Crystal  Case  Functional  Remark  Result
a free-standing (10-10) film of 6 cation layers cut from wurtzite (P63mc) ZnO  2×1 cell, bare, doped with 1 In for Zn and 1 N for O per 34 Å² cell, dopants in the middle layers  PBEsol on r²SCAN+rVV10 geometries  not checked against measurements  solution energy (taking up bixbyite In2O3 and NH3 and giving off wurtzite ZnO and H2O) 1.807 eV per In; magnitude of the change on doping in the vacuum-level step 0.01 eV
a free-standing (100) film of 6 cation layers cut from β (C2/m) Ga2O3  indexed on a 12.2 × 3.0 × 5.8 Å cell, 2×1 cell, bare, doped with 1 In for Ga per 35 Å² cell, dopants in the outermost cation layer  r²SCAN+rVV10  not checked against measurements  solution energy (taking up bixbyite In2O3 and giving off β-Ga2O3) -0.053 eV per In; change on doping in the vacuum-level step (face near the dopants minus far face) -0.27 eV
substrate-free TiO₂ film (tetragonal rutile, P42/mnm) with (110) orientation and 6 layers of cations  In-doped on Ti sites in a 2×1 cell, 2 In and 1 O vacancy per 38 Å² cell, bare, dopants in the middle layers  one-shot HSE06 on r²SCAN+rVV10 orbitals and geometries  not checked against measurements  solution energy (taking up bixbyite In2O3 and giving off rutile TiO2) 1.217 eV per In
substrate-free ZrO₂ film with a thickness of 6 cation layers, cut parallel to the (001) plane of the polar Pca21 crystal  polarization along c, 1×2 surface cell, positive and negative polar surfaces bearing 2 OH⁻ and 2 H⁺ respectively, In-doped (2 on Zr sites, with 1 O vacancy, per 53 Å² cell), dopants in the surface cation layer on the positive side  PBEsol on r²SCAN+rVV10 geometries  not checked against measurements; includes a lasting rearrangement of the host  solution energy (taking up bixbyite In2O3 and giving off monoclinic ZrO2) 0.047 eV per In
substrate-free Hf₀.₅Zr₀.₅O₂ film with a thickness of 6 cation layers, cut parallel to the (001) plane of the polar Pca21 crystal  P along c, Hf and Zr in alternate planes, 1×2 periodicity, 2 OH⁻ on the positive polar surface and 2 H⁺ on the negative polar surface, doping 2 In_Hf and 1 V_O per 53 Å², dopant sites in the top cation layer of the negative polar surface  r²SCAN on r²SCAN+rVV10 geometries  not checked against measurements; includes a lasting rearrangement of the host  solution energy (taking up bixbyite In2O3 and giving off monoclinic HfO2) -0.187 eV per In